Compound, Symmetry, Case, Method, Remark, Calculated VBM–CBM gap [eV], lab value
rocksalt PbTe, Fm-3m, uniaxial strain ε = +1.2% along [111], hybrid DFT (HSE06), -, 1.08, "unstrained PbTe (rock-salt, Fm-3m): band gap 0.3 eV"
NaH3N3C3O3Cl, R3m, "-2.25% biaxial strain parallel to (0001), zero out-of-plane strain", GW (G₀W₀@HSE06), "doubtful: the step to a band edge, which was taken from another method's bands, may not hold here", 8.90, -